Within ωB97X-D3(BJ), the gas-phase oxidative addition Ru(CH3)Cp(CO) + Si2H6 → Ru(SiH3)2(CH3)Cp(CO) is found to have a ΔS of reaction at 1 bar and 298 K of -198.0 J/(mol K) and a reaction zero-point energy change ΔE_ZPE of 18.3 kJ mol⁻¹.
gas-phase ligand exchange between Al(CH3)2Cl and AlH3 to form AlH(CH3)Cl and AlH2(CH3) was studied in ωB97X-D3(BJ), where its ΔS of reaction at 1 bar and 298 K equals 21.5 J/(mol K) and its reaction zero-point energy change ΔE_ZPE equals 1.5 kJ mol⁻¹.
Within ωB97X-D3(BJ), the gas-phase reaction WF6 + cyclo[OSiH2OSiH2] → W(OSiH2OSiH2F)F5 (second reactant: a molecular model of a siloxane ring of two Si; surface modeled: silica) is found to have a ΔS of reaction at 1 bar and 298 K of -107.7 J/(mol K) and a reaction zero-point energy change ΔE_ZPE of 3.6 kJ mol⁻¹.
Within ωB97X-D3(BJ), the gas-phase silylation reaction MoI4 + SiH4 → Mo(SiH3)I3 + HI is found to have a ΔS of reaction at 1 bar and 298 K of 21.0 J/(mol K) and a reaction zero-point energy change ΔE_ZPE of -3.8 kJ mol⁻¹.